rev-vdW-DF2 run on reaction Pt(acac)2(g) + 1/2 Si2H6(g) → PtSi(s) + 2 CH3C(O)CHCCH2(g) + 1/2 H2(g) + 2 H2O(g), acac: acetylacetonate (remark: this method missed its lab check, putting depositions too far uphill) finished: E_elec(products) − E_elec(reactants) = 0.73 eV, ΔG at 200 °C with each gas at 1 bar = -1.87 eV, ΔG at 300 °C with each gas at 1 bar = -2.38 eV, ΔG at 400 °C with each gas at 1 bar = -2.89 eV
binary-encounter-Bethe (BEB) theory on Hartree-Fock orbitals with an ωB97M-V threshold run on gaseous ZrCl4(NHMe2), name: tetrachloro(dimethylamine)zirconium (remark: not checked against measurements; Hartree-Fock's electronic state may differ from DFT's) finished: electron-impact ionization rate constant (Maxwellian EEDF, Te = 2 eV) = 3.3e-16 m³/s, electron-impact ionization rate constant (Maxwellian EEDF, Te = 3 eV) = 3.5e-15 m³/s, electron-impact ionization rate constant (Maxwellian EEDF, Te = 5 eV) = 2.7e-14 m³/s, electron-impact ionization rate constant (Maxwellian EEDF, Te = 10 eV) = 1.5e-13 m³/s
DFT-r2SCAN run on InSb (F-43m, cubic), 1/2[1-10](111) slip, shuffle set, εxx = εyy = −2% with x and y in the slip plane (remark: not checked against measurements) finished: γus (normal relaxation only) = 695 mJ/m², u_max/u_slip on the γ-line, with relaxation only perpendicular to the slip plane = 0.5, ideal shear strength (atoms relaxed only normal to the slip plane) = 5.26 GPa
RPBE//rev-vdW-DF2 run on the reaction CH3CH2O* → CH3CHO* + H* on W(110) (remark: not checked against measurements) finished: surface reaction energy ΔE, each adsorbate in its own cell = -0.20 eV
DFT-r2SCAN run on Mo2C (Pbcn, orthorhombic), hydrogen diffusing interstitially, rate-limiting transition state for 3D diffusion, H with 4 Mo and 3 C neighbors (remark: rough, from a coarse k-mesh) finished: relaxation volume = 2.9 Å3
PBEsol ΔSCF on r²SCAN+rVV10 geometries run on gaseous indium tribromide (InBr3), Br atom (bonded to In; one of 3 alike), isolated molecule (remark: its lab check passed, but lacked some of these elements) finished: Br 3d5/2 ionization potential (IP, relative to vacuum, aligned to one experimental line) = 76.09 eV, Br 3d5/2 core-level shift (CLS) from the line of Br bound to H in gas-phase HBr = -1.27 eV
optB88-vdW//rev-vdW-DF2 run on atomic Si adsorbed on Si-terminated NbSi2(10-12), surface cell area 1.53 nm² (remark: not checked against measurements; the surface itself rearranges) finished: E_f per adsorbate at 2.0 nm⁻² (average, referenced to SiH4(g) and H2(g)) = -0.31 eV, E_f per adsorbate at 3.9 nm⁻² (average, referenced to SiH4(g) and H2(g)) = -0.27 eV, E_f per adsorbate at 5.9 nm⁻² (average, referenced to SiH4(g) and H2(g)) = -0.26 eV
DFT-PBEsol run on Si-site Co at the commensurate B20 CoSi(001)/TiN(111) heterointerface, Ti-terminated on the TiN side, 1.15 nm² per antisite atom, 6:15 surface unit cells, rotation angle 0°, misfit strains of 1.5% and -2.4% taken up by TiN (remark: not checked against measurements; an idealized interface, with no sites tried inside the TiN; the interface was relaxed in a higher electronic state) finished: segregation energy at the most stable site, relative to a substitutional site in bulk CoSi (negative = favorable segregation) = -0.91 eV
optB88-vdW//rev-vdW-DF2 run on (CH3)3CN(ads) on tetragonal WSi2(112), Si termination, surface cell area 1.66 nm² (remark: not checked against measurements; the surface itself rearranges) finished: adlayer energy of formation normalized per adsorbate, 3.6 adsorbates per nm², reference gases CH4, NH3 and H2 = 2.05 eV
DFT-PBEsol run on perovskite (SrTiO3)_4 containing 1 substitutional Hf at Ti positions, P1 phase in a (110) film epitaxially constrained to the SrRuO3 lattice, referred to pseudocubic axes a ≤ b (remark: not checked against measurements; for one orientation of the dopants) finished: lattice parameter a = 3.933 Å, unit-cell dimension b = 3.937 Å, c-axis lattice constant = 3.900 Å, V/Z = 60.39 Å3, average cation–anion–cation bond angle between linked octahedra = 165.0 deg, largest departure of a unit-cell angle from 90° = 1.0 deg
optB88-vdW//rev-vdW-DF2 run on dissociation of adsorbed CH2CC into adsorbed CHCC and H on the Co/Si-terminated CoSi(100) surface (remark: the same calculation in rev-vdW-DF2 missed its lab check) finished: activation energy from the adsorbed reactant = 0.85 eV
DFT-HSE06 run on 4H-SiC, interstitial cobalt (Co_{i}), M_tot = 2 μ_B at q = +1, M_tot = 1 μ_B at q = 0, metastable state at q = 0 (remark: one charge is never the lowest (negative U)) finished: (+/0) thermodynamic transition level above the valence band edge = 2.44 eV, (+/0) thermodynamic transition level below the conduction band edge = 0.70 eV
transition-state theory on optB88-vdW//r²SCAN+rVV10 run on non-crystalline HfO2 with 6.7 surface OH groups per square nanometer, reaction [C6H5S]* + HfCl4 → Cl* + [C6H5S]HfCl3 at a full inhibitor layer of benzenethiol (bound by PhSH + OH* → C6H5S* + H2O; 4.2 per nm²), less one molecule per cell,, surface cell area 1.19 nm², p = 10 Pa (remark: not checked against measurements; from a constrained structure, not a true saddle; one patch of a glass that a learned potential made; the products lie above the transition state; with estimated vibrations) finished: activation energy for reaction out of the adsorbed state from the Arrhenius equation at 250 °C = 0.51 eV, log10[k(250 °C)/s⁻¹] for the adsorbed precursor state reacting = 8.2, base-10 logarithm of the reactive sticking coefficient, 250 °C = -0.9
RPBE//rev-vdW-DF2 run on CH3CN* + O* -> CH2CN* + OH* on Ni (111) finished: E_act vs. separately adsorbed reactants = 1.34 eV
harmonic transition-state theory on optB88-vdW//rev-vdW-DF2 run on Al–F scission in adsorbed Al(N(CH3)2)3F yielding surface-bound Al(N(CH3)2)3 and F fragments on Al/Rh-terminated RhAl(110) (remark: the same calculation in rev-vdW-DF2 missed its lab check on barriers) finished: base-10 logarithm of the forward reaction rate constant in s⁻¹ at 200 °C = 4.9, base-10 logarithm of the forward reaction rate constant in s⁻¹ at 300 °C = 6.5, base-10 logarithm of the forward reaction rate constant in s⁻¹ at 400 °C = 7.7, log10 of the reverse reaction rate per site in s⁻¹ at unit coverages and 300 °C = 6.8
RPBE + harmonic transition-state theory on rescaled rev-vdW-DF2 geometries and vibrations run on H diffusing outward at the Pt(111) surface, 2.1 H/nm², subsurface (≤ 2.15 Å deep) → surface, most stable site of each, w/o tunneling finished: decadic logarithm of the 200 °C rate coefficient in s⁻¹ = 12.8, decadic logarithm of the 300 °C rate coefficient in s⁻¹ = 12.9, decadic logarithm of the 400 °C rate coefficient in s⁻¹ = 13.0
DD-RSH-CAM run on GeSi3 (P-4m2, tetragonal), silicon-site tantalum (Ta_{Si}), ordered alloy, Wyckoff position 2g with 2 Si and 2 Ge neighbors at an average distance of 2.38 Å (remark: spin-orbit coupling matters here, and is left out; less sure for a partly filled d or f shell; a charge may not be stable; this method missed its lab check) finished: (+/0) thermodynamic transition level above the valence band edge = 0.47 eV, (+/0) thermodynamic transition level below the conduction band edge = 0.42 eV, (0/-) thermodynamic transition level above the valence band edge = 0.64 eV, (0/-) thermodynamic transition level below the conduction band edge = 0.26 eV
optB88-vdW//rev-vdW-DF2 run on reaction Al(EtCp)(CH3)2* → Al(EtCp)(CH3)* + CH3* on Al/Ir-terminated IrAl(110) (remark: this method puts whole depositions too far uphill) finished: surface reaction energy ΔE, each adsorbate in its own cell = -0.31 eV
rev-vdW-DF2 run on clean TiN(100), ordered monolayer of the amine C8H19N (R-NH2 → RNH2*, R = octyl), molecular coverage 3.74 nm⁻², 1 per periodic cell (remark: this kind of calculation missed its lab check; such tilts were far too large) finished: chain tilt θt away from the perpendicular to the surface = 54 deg
harmonic transition-state theory on rev-vdW-DF2 run on the reaction Mo(acac)* + O* → Mo* + CH3C(O)2CHC(CH3)O* on Mo(321), acac: acetylacetonate (remark: this method missed its lab check on barriers; the barrier may be too low, as DFT didn't follow the whole path) finished: log10 of the forward rate constant in site⁻¹ s⁻¹ at 200 °C and unit coverages = -16.7, log10 of the forward rate constant in site⁻¹ s⁻¹ at 300 °C and unit coverages = -11.5, log10 of the forward rate constant in site⁻¹ s⁻¹ at 400 °C and unit coverages = -7.9, log10 of the reverse reaction rate per site in s⁻¹ at unit coverages and 300 °C = 0.6
HSE06 on r²SCAN geometries run on amorphous indium gallium oxide with an atomic In:Ga ratio of 1:2, O atom (neighbours In at 2.08 Å (which has 5 O), In at 2.13 Å (4 O), In at 2.23 Å (6 O); 3.17 Å from the defect) at an O vacancy (charge +1; the missing O was bonded to 1 In and 2 Ga; nearest metals Ga at 1.7 Å, In at 2.1 Å, Ga at 2.5 Å, In at 3.1 Å and Ga at 3.6 Å) (remark: not checked against measurements; a learned potential made the glass; this form is never the stable one in HSE06) finished: ¹⁷O Fermi contact term = -21.3 MHz, ¹⁷O HFC tensor principal value of least magnitude = -11.9 MHz, intermediate-magnitude principal component of the oxygen-17 hyperfine interaction = -12.2 MHz, largest-magnitude ¹⁷O A-tensor principal component = -39.7 MHz
HSE06 + Boltzmann transport with a constant relaxation time run on SrNiGe2 (Cmcm), r2SCAN structure, axes c < a < b (remark: the same calculation in r2SCAN missed its lab check on Hall coefficients for a constant mean free path; a component's sign depends on the scattering that is assumed; so anisotropic that a polycrystal's value can lie far from the mean) finished: ordinary Hall coefficient for B ∥ a and ωcτ ≪ 1 at 295 K (RH < 0 for electrons) = 3.22 ×10⁻¹⁰ m³/C, ordinary RH (B ∥ b, B → 0, 295 K) = 0.679 ×10⁻¹⁰ m³/C, 295 K low-field ordinary Hall coefficient (B along c, electrons negative, holes positive) = 0.797 ×10⁻¹⁰ m³/C, 295 K ordinary Hall coeff. (low field, avg. over directions, − for electrons, + for holes) = 1.57 ×10⁻¹⁰ m³/C
PBEsol at r²SCAN's lattice run on diamond (C), hydrogen–hydrogen defect pair (H_{i}–H_{i}), charge 0, C3v symmetry, local vibrational mode: the highest of 3, shared by the defect's H and H finished: harmonic wavenumber = 3706 cm^-1
LAK on r²SCAN geometries run on non-crystalline InGaZnO4 formed by cooling at 3 kelvin per picosecond, O atom (neighbours Ga at 1.88 Å (which has 4 O), Ga at 1.92 Å (3 O), Zn at 1.98 Å (4 O), Zn at 2.19 Å (4 O); 2.12 Å from the defect) at an O vacancy (charge 0; the missing O was bonded to 1 In, 1 Ga and 1 Zn; nearest metals Ga at 1.5 Å, Zn at 1.8 Å, In at 1.8 Å, In at 3.4 Å and Zn at 3.4 Å) (remark: such values missed their lab check; a learned potential made the glass) finished: ¹⁷O quadrupolar coupling constant C_Q = 2.73 MHz, quadrupolar asymmetry parameter ηQ = 0.38